Computed values

Li on BeTe(110)
functional: DFT-r2SCAN
interfacial energy σ: -2.87 J m-2

YF3(010) with an Ag(100) overlayer
functional: r2SCAN+rVV10
remark: this method failed a lab check: work of separation
work of separation (WoS): 0.380 J m-2